Simulation summary

HSE06+SOC run on NaScCl4 (Pbcn), n-type conduction (remark: The electrons are so heavy that they may hop rather than move in bands, which the calculation assumes) finished: Seebeck coefficient at 300 K and a carrier concentration of 1e+18 cm⁻³ = -759 μV/K, Seebeck coefficient at 300 K and a carrier concentration of 1e+19 cm⁻³ = -560 μV/K, Seebeck coefficient at 300 K and a carrier concentration of 1e+20 cm⁻³ = -362 μV/K, Seebeck coefficient at 300 K and a carrier concentration of 1e+21 cm⁻³ = -165 μV/K
r2SCAN+rVV10 run on HgC4N3H5Cl2 (P21/m) finished: phonon cutoff frequency = 3533 1/cm, highest long-wavelength LO phonon frequency ω_LO = 3533 1/cm, arithmetic mean of the phonon frequencies = 956 1/cm, first-moment Debye temperature = 1834 K, maximum phonon gap = 1494 1/cm, zero-point energy = 177.8 meV atom⁻¹
r²SCAN run on byströmite (magnesium antimonate) (remark: without LO-TO splitting) finished: highest optical phonon frequency at Γ = 799 1/cm
r2SCAN and r2SCAN+rVV10 run on TbAgTe2 (P-421m) finished: n_o = 3.199, n_c = 3.065
r2SCAN+rVV10 run on Mn2CrSe6 (C2/m), T = 300 K finished: frequency ω at which the normalized cumulative κ_L of 100 nm grains reaches 50% = 65 1/cm, frequency ω at which the normalized cumulative κ_L of 100 nm grains reaches 90% = 112 1/cm
r²SCAN run on Cs3(B12H12)Cl (R-3m) finished: mean phonon frequency ⟨ω⟩ for Cs atoms = 51 1/cm, mean phonon frequency ⟨ω⟩ for B atoms = 721 1/cm, mean phonon frequency ⟨ω⟩ for H atoms = 1380 1/cm, mean phonon frequency ⟨ω⟩ for Cl atoms = 94 1/cm
HSE06+SOC run on YAgOTe (P4/nmm), n-type conduction finished: Seebeck coefficient at 300 K and a carrier concentration of 1e+18 cm⁻³ = -404 μV/K, Seebeck coefficient at 300 K and a carrier concentration of 1e+19 cm⁻³ = -247 μV/K, Seebeck coefficient at 300 K and a carrier concentration of 1e+20 cm⁻³ = -181 μV/K, Seebeck coefficient at 300 K and a carrier concentration of 1e+21 cm⁻³ = -88 μV/K
r2SCAN+SOC run on InAl7N8 (Cm), holes in the valence band finished: largest ratio of power factor to scattering time at 300 K = 18 ×10¹⁰ W/(m K² s), largest ratio of power factor to scattering time at 600 K = 42 ×10¹⁰ W/(m K² s), largest ratio of power factor to scattering time at 900 K = 53 ×10¹⁰ W/(m K² s)